Computed values

Compound & Space group & System & Theory & Remark & Formation energy [eV/atom] \\
\hline
CoMn2RhZn4 & P4/mmm & 1/1 SL & LDA & doubtful: it includes the strain energy of another functional's geometry & 0.00 \\
CoFeSc4 & I422 & - & PET-OMat-S (machine-learned potential) & - & -0.17 \\
NiV3 & Pm-3n & - & PBEsol & - & -0.17 \\
NbTaTi2 & Pmm2 & 1/1 SL & LDA & doubtful: it includes the strain energy of another functional's geometry & 0.06 \\
Ag4GaIn & C2/m & 2/2 SL & r2SCAN+SOC & doubtful: it includes the strain energy of another functional's geometry & -0.01 \\
Ba2O6PbSn & P4/mmm & 2/2 SL & PBEsol & - & -2.02 \\
AlFe2Ti & P4/mmm & - & r2SCAN & - & -0.19 \\
MgCo2In & P4/mmm & - & TM & doubtful: it includes the strain energy of another functional's geometry & 0.10 \\
BaGe2Ni2Si2SrZn2 & C222 & 1/1 SL & r2SCAN+rVV10 & - & -0.42 \\
AgCaMgSr & P-1 & 2/2 SL & r2SCAN+D3(BJ) & - & -0.12 \\
S4TaW & R3m & 1/1 SL & HSE06+D3(BJ) & - & -1.13 \\
SeSn6Te & Pmmm & 1/1 SL & PBEsol & - & -0.15 \\